Relaxed structures from a DFT study of interstitial Cu at the Ga core of the Frank partial of vacancy type in GaAs (F-43m)

They can include metastable forms and reference structures, such as a clean host or a free molecule. Learned potentials proposed many of the starting structures, and made any amorphous part.

The defect in the dipole's cell (As308CuGa308, charge -1), relaxed in r2SCAN:
617
Lattice="21.3215 -21.2769 -1.8854 20.0624 21.2769 1.9412 0 0 16.0337" pbc="T T T"
Ga 26.289 -11.037 0.029
As 26.293 -8.582 0.037
Ga 28.547 -7.619 0.006
As 33.075 -7.473 0.023
Ga 7.86 -6.635 0.039
Ga 35.274 -6.272 0.046
As 28.523 -5.216 0.028
Ga 23.997 -4.536 0.039
As 7.91 -4.166 0.029
Ga 30.572 -3.887 0.025
As 35.287 -3.743 0.039
Ga 10.274 -3.613 -0.033
Ga 3.349 -2.955 0.027
Ga 37.64 -2.855 0.047
As 24.071 -2.104 0.04
Ga 29.561 -1.705 0.038
Ga 26.345 -1.252 -0.031
As 3.494 -0.47 0.039
As 37.714 -0.357 0.038
As 19.103 -18.342 0.083
Ga 21.489 -17.578 0.088
As 21.581 -15.116 0.069
Ga 23.938 -14.335 0.058
Ga 16.948 -14.093 0.071
As 23.969 -11.873 0.05
As 17.001 -11.629 0.067
Ga 19.346 -10.945 0.063
Ga 12.425 -10.396 0.071
As 19.377 -8.497 0.063
As 12.441 -7.942 0.086
Ga 21.699 -7.752 0.055
Ga 14.81 -7.387 0.058
As 21.699 -5.309 0.056
As 14.842 -4.956 0.062
Ga 17.188 -4.328 0.072
As 17.233 -1.911 0.1
Ga 19.545 -1.173 0.089
Ga 12.701 -0.594 0.098
Ga 14.96 2.108 0.221
As 12.603 1.735 0.876
Ga 9.474 7.565 1.789
As 7.358 6.184 1.939
As 14.099 7.638 1.921
As 9.533 10.021 1.879
As 16.31 11.018 1.947
Ga 11.691 11.319 1.907
Ga 27.458 -14.286 2.036
As 27.472 -11.786 2.042
Ga 29.686 -10.621 2.019
As 29.759 -8.161 2.036
Ga 25.142 -7.776 2.044
Ga 31.905 -6.814 2.036
As 25.117 -5.334 2.042
Ga 27.372 -4.428 2.015
As 31.911 -4.311 2.015
As 4.501 -3.833 2.029
Ga 6.889 -3.163 2.031
Ga 34.058 -2.951 2.035
As 27.573 -2.005 1.975
As 7.169 -0.649 2.022
As 34.081 -0.308 2.025
Ga 4.809 0.32 2.018
Ga 38.947 0.454 2.045
Ga 31.921 1.033 1.983
Ga 25.312 1.936 2.034
As 4.966 2.821 2.008
As 32.169 3.513 1.991
Ga 7.374 3.61 2.017
Ga 34.551 4.047 2.009
As 25.307 4.348 2.021
As 18.541 4.52 2.048
Ga 27.651 4.922 2.013
Ga 20.83 5.3 2.031
As 34.655 6.532 2.004
As 27.723 7.36 1.996
As 20.847 7.74 1.993
Ga 30.097 7.878 1.991
Ga 23.161 8.477 1.996
Ga 16.341 8.576 1.962
As 30.118 10.334 1.989
As 23.186 10.922 1.979
Ga 25.525 11.606 1.982
Ga 18.613 11.862 1.962
As 25.559 14.055 1.973
As 18.637 14.319 1.951
Ga 20.974 15.103 1.962
As 21.041 17.564 1.955
As 22.676 -18.406 2.098
Ga 17.934 -17.489 2.086
As 25.116 -15.145 2.066
As 18.062 -15.008 2.075
Ga 20.421 -14.276 2.074
As 20.477 -11.814 2.067
As 13.546 -11.323 2.065
Ga 22.812 -11.046 2.057
Ga 15.9 -10.707 2.07
As 22.834 -8.593 2.056
As 15.922 -8.258 2.073
As 8.954 -7.561 2.05
Ga 18.27 -7.618 2.069
Ga 11.304 -6.958 2.061
As 18.294 -5.183 2.076
As 11.319 -4.475 2.069
Ga 20.61 -4.451 2.068
Ga 13.729 -4.113 2.068
As 20.692 -2.015 2.073
As 13.702 -1.719 2.08
Ga 23.005 -1.255 2.071
Ga 16.08 -1.079 2.092
As 22.996 1.175 2.051
As 16.26 1.311 2.099
Ga 18.528 2.09 2.071
Ga 13.998 5.247 2.128
As 11.572 4.737 2.536
Cu 29.656 -1.57 2.946
As 12.747 1.496 3.391
As 10.851 6.874 3.663
Ga 30.514 -3.791 3.938
Ga 12.903 8.261 3.9
As 12.899 10.689 3.914
Ga 15.132 11.763 3.949
As 15.149 14.241 3.938
As 17.498 17.597 3.945
As 19.966 20.876 3.944
Ga 26.278 -11.026 4.048
As 12.446 -7.928 4.042
Ga 28.523 -7.543 4.031
As 33.088 -7.511 4.03
As 28.485 -5.139 4.044
As 35.271 -3.744 4.047
Ga 3.348 -2.958 4.025
As 3.498 -0.474 3.997
As 37.705 -0.354 4.047
Ga 1.158 0.397 3.991
Ga 35.352 0.512 4.037
As 30.55 0.555 3.954
As 26.403 1.126 4.047
Ga 15.045 2.105 4.033
As 8.553 2.615 4.045
As 35.616 3.053 4.021
Ga 3.745 3.654 3.993
As 28.744 4.117 4.035
As 21.921 4.447 4.04
Ga 31.126 4.515 4.007
Ga 24.23 5.182 4.043
Ga 17.435 5.342 4.049
As 31.207 6.967 3.998
Ga 33.575 7.495 4.01
As 24.274 7.616 3.998
As 17.441 7.775 3.987
Ga 26.611 8.277 3.979
Ga 19.737 8.583 3.998
As 26.639 10.712 3.98
As 19.749 11.032 3.973
Ga 29.012 11.257 3.993
Ga 22.074 11.795 3.98
As 22.117 14.253 3.969
Ga 24.47 14.97 3.979
Ga 17.464 15.126 3.952
Ga 19.866 18.399 3.953
As 19.104 -18.343 4.094
Ga 21.49 -17.581 4.102
As 21.581 -15.117 4.082
Ga 23.936 -14.336 4.074
Ga 16.955 -14.086 4.077
As 23.964 -11.871 4.064
As 17.007 -11.624 4.072
Ga 19.352 -10.939 4.072
Ga 12.434 -10.382 4.055
As 26.291 -8.566 4.052
As 19.384 -8.491 4.071
Ga 21.708 -7.747 4.064
Ga 14.812 -7.364 4.084
Ga 7.853 -6.632 4.055
Ga 35.27 -6.276 4.05
As 21.716 -5.303 4.069
As 14.837 -4.929 4.095
Ga 24.017 -4.526 4.061
Ga 17.19 -4.323 4.081
As 7.895 -4.159 4.06
Ga 37.626 -2.853 4.058
As 24.138 -2.096 4.07
As 17.251 -1.906 4.074
Ga 26.446 -1.264 4.081
Ga 19.569 -1.17 4.07
Ga 12.705 -0.788 4.138
Ga 8.243 0.115 4.147
As 19.57 1.261 4.098
Ga 21.874 2.011 4.058
As 15.174 4.497 4.09
Ga 10.264 -3.638 4.175
Ga 11.029 3.088 4.253
As 10.348 -1.22 4.816
Ga 28.61 1.819 4.791
Ga 30.41 -1.65 5.175
Ga 9.558 7.327 5.787
As 9.596 9.87 5.835
As 7.346 6.148 5.902
As 13.997 7.513 5.938
Ga 11.696 11.283 5.916
Ga 27.491 -14.308 6.048
As 27.485 -11.804 6.039
Ga 29.709 -10.664 5.959
As 29.764 -8.193 6.007
Ga 31.901 -6.84 6.025
As 31.853 -4.373 6.002
As 4.465 -3.848 6.038
Ga 34.009 -2.999 6.044
As 34.096 -0.338 6.03
Ga 4.661 0.341 6.027
Ga 31.953 1.009 6.002
Ga 25.244 1.893 6.048
As 4.949 2.823 5.997
As 32.18 3.516 6.002
Ga 7.373 3.602 6.017
Ga 34.551 4.064 6.02
As 25.35 4.33 6.028
Ga 27.675 5.066 6.013
Ga 20.815 5.287 6.044
As 34.663 6.544 6.018
As 27.709 7.464 6.003
As 20.86 7.731 5.998
Ga 30.103 7.896 6.005
Ga 16.251 8.51 5.98
Ga 23.172 8.476 6.001
As 30.129 10.348 6
As 23.188 10.92 5.986
As 16.283 10.973 5.96
Ga 25.53 11.586 5.991
Ga 18.59 11.841 5.972
As 25.558 14.04 5.986
As 18.624 14.304 5.96
Ga 20.965 15.095 5.968
As 21.039 17.558 5.958
As 22.688 -18.405 6.11
Ga 17.929 -17.487 6.094
As 25.134 -15.147 6.075
As 18.059 -15.005 6.084
Ga 20.418 -14.273 6.083
As 20.477 -11.81 6.077
As 13.537 -11.301 6.073
Ga 22.811 -11.039 6.069
Ga 15.898 -10.72 6.077
As 22.839 -8.583 6.069
As 15.924 -8.277 6.076
Ga 25.147 -7.759 6.059
As 8.968 -7.567 6.057
Ga 18.27 -7.622 6.077
Ga 11.354 -7.086 6.074
As 25.141 -5.314 6.068
As 18.293 -5.189 6.082
As 11.406 -4.659 6.083
Ga 20.608 -4.456 6.074
Ga 27.394 -4.375 6.074
Ga 13.743 -4.009 6.102
Ga 6.831 -3.164 6.061
As 20.677 -2.023 6.08
As 27.675 -1.967 6.11
As 13.854 -1.566 6.144
Ga 23.001 -1.271 6.08
Ga 16.206 -1.036 6.092
As 6.92 -0.634 6.082
Ga 38.954 0.451 6.052
As 22.956 1.161 6.06
As 16.062 1.366 6.138
Ga 18.397 2.105 6.085
As 18.513 4.531 6.072
Ga 13.9 5.066 6.076
As 12.108 3.425 6.388
As 10.378 -1.183 7.341
Ga 28.606 1.832 7.27
Ga 30.056 -1.643 7.54
As 10.704 6.858 7.843
Ga 12.836 8.189 7.936
As 12.878 10.646 7.934
As 15.139 14.236 7.947
As 17.498 17.597 7.949
Ga 26.29 -11.03 8.048
Ga 28.545 -7.587 8.033
As 33.076 -7.489 8.047
As 7.91 -4.166 8.045
Ga 10.274 -3.613 7.984
Ga 3.348 -2.955 8.043
Ga 8.33 0.211 7.962
Ga 1.156 0.398 8.03
Ga 35.341 0.51 8.037
As 30.593 0.623 8.032
As 8.583 2.823 8.044
As 35.612 3.052 8.025
Ga 3.765 3.654 8.002
As 28.741 4.134 7.999
As 21.928 4.445 8.042
Ga 31.129 4.511 8.009
Ga 24.235 5.181 8.014
As 31.208 6.966 8.013
Ga 33.572 7.51 8.018
As 24.271 7.615 8.01
As 17.449 7.775 7.981
Ga 26.609 8.273 8.027
Ga 19.743 8.58 7.99
As 26.636 10.708 8.007
As 19.748 11.028 7.978
Ga 29.006 11.254 8.004
Ga 15.109 11.75 7.955
Ga 22.072 11.79 7.986
As 22.108 14.246 7.976
Ga 24.456 14.959 7.983
Ga 17.457 15.125 7.959
Ga 19.871 18.401 7.96
As 19.99 20.88 7.951
As 19.102 -18.342 8.099
Ga 21.488 -17.578 8.105
As 21.582 -15.115 8.086
Ga 23.939 -14.333 8.076
Ga 16.948 -14.091 8.088
As 23.97 -11.87 8.068
As 17.003 -11.627 8.084
Ga 19.349 -10.942 8.081
Ga 12.426 -10.396 8.091
As 26.297 -8.573 8.057
As 19.381 -8.493 8.081
As 12.442 -7.941 8.104
Ga 21.704 -7.746 8.074
Ga 14.812 -7.386 8.075
Ga 7.86 -6.635 8.056
Ga 35.266 -6.273 8.064
As 21.713 -5.302 8.079
As 28.502 -5.178 8.074
As 14.845 -4.955 8.079
Ga 24.013 -4.521 8.076
Ga 17.192 -4.327 8.087
Ga 30.576 -3.904 8.076
As 35.266 -3.743 8.052
Ga 37.623 -2.853 8.061
As 24.126 -2.09 8.099
As 17.246 -1.91 8.109
Ga 26.428 -1.251 8.089
Ga 19.563 -1.176 8.091
Ga 12.701 -0.595 8.111
As 3.493 -0.47 8.056
As 37.699 -0.355 8.055
As 26.407 1.138 8.051
As 19.574 1.256 8.058
Ga 21.876 2.009 8.063
As 15.116 4.514 8.118
Ga 17.392 5.344 8.08
Ga 14.961 2.111 8.235
Ga 10.73 4.356 8.16
As 12.604 1.735 8.884
Ga 9.473 7.568 9.803
As 14.097 7.643 9.941
As 9.532 10.023 9.891
Ga 11.693 11.312 9.932
Ga 29.688 -10.623 10.032
As 4.501 -3.833 10.044
Ga 6.889 -3.162 10.047
As 7.169 -0.649 10.038
As 34.066 -0.307 10.047
Ga 4.809 0.32 10.034
As 4.966 2.821 10.024
As 32.168 3.516 10.033
Ga 7.373 3.61 10.033
Ga 34.55 4.049 10.031
As 25.305 4.353 10.042
Ga 27.649 4.925 10.027
Ga 20.83 5.299 10.043
As 7.358 6.185 9.955
As 34.656 6.534 10.022
As 27.723 7.362 10.016
As 20.847 7.74 10.008
Ga 30.098 7.878 10.019
Ga 23.161 8.477 10.009
Ga 16.339 8.577 9.979
As 30.119 10.333 10.012
As 23.186 10.922 9.994
As 16.308 11.019 9.964
Ga 25.525 11.605 10
Ga 18.611 11.863 9.978
As 25.559 14.054 9.99
As 18.634 14.319 9.967
Ga 20.973 15.103 9.978
As 21.04 17.564 9.97
As 22.677 -18.406 10.113
Ga 17.934 -17.491 10.103
As 25.117 -15.146 10.083
As 18.06 -15.01 10.092
Ga 20.42 -14.276 10.091
Ga 27.458 -14.287 10.052
As 20.477 -11.814 10.084
As 27.474 -11.787 10.059
As 13.542 -11.331 10.083
Ga 22.813 -11.043 10.074
Ga 15.895 -10.713 10.088
As 22.838 -8.588 10.076
As 15.919 -8.263 10.091
As 29.762 -8.165 10.052
Ga 25.147 -7.765 10.065
As 8.953 -7.559 10.068
Ga 18.267 -7.621 10.086
Ga 11.303 -6.958 10.078
Ga 31.908 -6.812 10.057
As 25.137 -5.32 10.078
As 18.291 -5.186 10.092
As 11.319 -4.475 10.085
Ga 20.606 -4.453 10.084
Ga 27.391 -4.383 10.095
As 31.905 -4.315 10.068
Ga 13.728 -4.113 10.084
Ga 34.049 -2.955 10.058
As 20.676 -2.017 10.09
As 13.702 -1.718 10.092
Ga 22.984 -1.254 10.087
Ga 16.08 -1.079 10.098
Ga 38.944 0.453 10.057
Ga 31.9 1.04 10.051
As 22.993 1.176 10.072
As 16.26 1.312 10.111
Ga 25.31 1.942 10.063
Ga 18.528 2.09 10.082
As 18.541 4.52 10.061
Ga 13.998 5.251 10.145
As 27.622 -1.965 10.157
As 11.572 4.74 10.552
As 12.747 1.498 11.401
As 10.85 6.876 11.678
Ga 29.534 -1.699 11.821
Ga 12.902 8.264 11.925
As 12.898 10.692 11.943
Ga 3.349 -2.958 12.04
As 3.498 -0.474 12.013
Ga 1.159 0.397 12.006
As 30.529 0.496 12.018
Ga 35.361 0.509 12.038
Ga 15.045 2.105 12.047
As 35.617 3.047 12.037
Ga 3.745 3.654 12.01
Ga 31.116 4.488 12.047
As 31.203 6.947 12.027
Ga 33.569 7.484 12.03
As 24.271 7.622 12.015
As 17.441 7.774 12.003
Ga 26.61 8.275 11.999
Ga 19.737 8.582 12.013
As 26.639 10.711 11.998
As 19.748 11.031 11.989
Ga 29.01 11.259 12.012
Ga 15.131 11.764 11.967
Ga 22.074 11.795 11.996
As 15.148 14.242 11.955
As 22.117 14.253 11.984
Ga 24.469 14.97 11.995
Ga 17.462 15.127 11.968
As 17.496 17.597 11.954
Ga 19.864 18.398 11.967
As 19.964 20.876 11.959
As 19.106 -18.343 12.11
Ga 21.491 -17.582 12.118
As 21.58 -15.118 12.098
Ga 23.935 -14.339 12.091
Ga 16.939 -14.107 12.093
As 23.961 -11.875 12.081
As 16.996 -11.641 12.089
Ga 19.343 -10.951 12.088
Ga 26.276 -11.035 12.065
Ga 12.431 -10.387 12.072
As 26.285 -8.578 12.069
As 19.375 -8.503 12.089
As 12.443 -7.932 12.059
Ga 21.698 -7.757 12.082
Ga 28.521 -7.581 12.051
As 33.084 -7.491 12.06
Ga 14.808 -7.368 12.1
Ga 7.853 -6.63 12.071
Ga 35.277 -6.273 12.07
As 21.7 -5.315 12.089
As 28.515 -5.189 12.078
As 14.831 -4.932 12.111
Ga 23.998 -4.541 12.084
Ga 17.183 -4.326 12.096
As 7.895 -4.157 12.077
Ga 30.562 -3.854 12.057
As 35.285 -3.743 12.06
Ga 37.637 -2.854 12.073
As 24.039 -2.111 12.12
As 17.232 -1.908 12.087
Ga 26.311 -1.283 12.09
Ga 19.543 -1.167 12.079
As 37.712 -0.356 12.063
As 26.378 1.113 12.081
As 19.562 1.263 12.113
Ga 21.864 2.016 12.072
As 8.553 2.615 12.061
As 28.73 4.104 12.05
As 15.175 4.497 12.106
As 21.916 4.452 12.056
Ga 24.224 5.191 12.057
Ga 17.436 5.341 12.064
Ga 10.264 -3.637 12.192
Ga 12.706 -0.786 12.152
Ga 8.244 0.115 12.163
Ga 11.029 3.089 12.267
As 10.349 -1.219 12.832
Ga 28.6 1.804 12.799
Ga 9.559 7.324 13.803
As 9.599 9.868 13.848
As 7.347 6.146 13.918
Ga 11.693 11.294 13.944
Ga 29.721 -10.675 13.975
As 29.781 -8.202 14.022
Ga 31.897 -6.789 14.048
As 31.894 -4.278 14.05
Ga 4.661 0.341 14.044
Ga 31.923 0.852 14.022
As 4.949 2.822 14.013
As 32.149 3.405 14.025
Ga 7.373 3.601 14.033
Ga 34.519 4.019 14.038
As 25.337 4.341 14.045
Ga 27.669 5.053 14.033
As 34.644 6.51 14.035
As 13.999 7.509 13.957
As 27.708 7.454 14.022
As 20.858 7.732 14.015
Ga 30.1 7.894 14.022
Ga 16.252 8.508 13.997
Ga 23.17 8.479 14.018
As 30.126 10.346 14.017
As 23.187 10.922 14.003
As 16.285 10.972 13.977
Ga 25.53 11.586 14.008
Ga 18.592 11.84 13.989
As 25.558 14.041 14.002
As 18.626 14.303 13.975
Ga 20.966 15.095 13.984
As 21.039 17.558 13.972
As 22.689 -18.405 14.127
Ga 17.932 -17.489 14.11
As 25.135 -15.148 14.091
As 18.058 -15.008 14.101
Ga 20.417 -14.275 14.099
Ga 27.493 -14.31 14.065
As 20.476 -11.811 14.093
As 27.489 -11.806 14.055
As 13.531 -11.311 14.089
Ga 22.811 -11.039 14.085
Ga 15.893 -10.728 14.092
As 22.841 -8.582 14.085
As 15.918 -8.284 14.092
Ga 25.151 -7.754 14.074
As 8.967 -7.565 14.073
Ga 18.262 -7.629 14.093
Ga 11.353 -7.087 14.09
As 25.156 -5.306 14.079
As 18.278 -5.196 14.097
As 11.405 -4.659 14.099
Ga 20.59 -4.461 14.089
Ga 27.42 -4.365 14.078
Ga 13.741 -4.009 14.118
As 4.464 -3.847 14.054
Ga 6.831 -3.163 14.078
Ga 34.07 -2.96 14.063
As 20.615 -2.027 14.1
As 27.765 -1.943 14.068
Ga 22.914 -1.259 14.101
Ga 16.201 -1.036 14.111
As 6.92 -0.633 14.099
As 34.129 -0.342 14.05
Ga 38.961 0.451 14.067
As 22.937 1.169 14.078
Ga 25.222 1.911 14.063
Ga 18.392 2.105 14.102
As 18.512 4.532 14.089
Ga 13.903 5.063 14.093
Ga 20.813 5.289 14.062
As 13.85 -1.565 14.162
As 16.058 1.365 14.155
As 12.108 3.424 14.402
Ga 28.61 1.816 15.276
As 10.378 -1.183 15.359
As 10.704 6.856 15.861
Ga 8.33 0.211 15.979
Ga 1.158 0.399 16.048
As 30.547 0.502 16.034
As 26.397 1.136 16.046
As 35.617 3.046 16.042
Ga 3.766 3.654 16.019
As 28.735 4.114 16.019
Ga 31.121 4.487 16.007
Ga 24.23 5.187 16.036
As 31.204 6.947 16.02
Ga 33.566 7.499 16.031
As 24.269 7.619 16.029
As 17.45 7.773 15.999
Ga 12.836 8.185 15.953
Ga 26.608 8.271 16.042
Ga 19.744 8.58 16.009
As 12.881 10.644 15.951
As 26.635 10.707 16.023
As 19.749 11.028 15.995
Ga 29.004 11.257 16.019
Ga 15.112 11.748 15.972
Ga 22.072 11.791 16.004
As 15.145 14.235 15.964
As 22.108 14.246 15.993
Ga 24.456 14.96 15.999
Ga 17.463 15.123 15.976
As 17.506 17.596 15.965
Ga 19.876 18.401 15.976
As 19.995 20.879 15.967
Ga 35.363 0.51 16.062
As 19.567 1.257 16.079
Ga 21.867 2.014 16.083
As 8.583 2.822 16.061
As 21.924 4.449 16.062
As 15.117 4.51 16.136
Ga 17.392 5.343 16.099
Ga 10.732 4.352 16.177
